Calculated properties

Task: estimate the LAK on r2SCAN geometries result for an O atom (bonded to 4 In; 3.45 Å from the defect) at an O vacancy holding one H (charge +1; as H on metal; the missing O was bonded to 2 In and 2 Zn; nearest metals Zn at 2.0 Å, Zn at 2.0 Å, In at 2.1 Å, Zn at 3.2 Å and Ga at 3.3 Å) in a-InGaZnO4 model prepared by cooling at 270 K/ps (remark: such values missed their lab check; a learned potential made the glass; includes a lasting rearrangement of the glass).
Answer: nuclear quadrupole coupling constant C_Q of ¹⁷O 2.04 MHz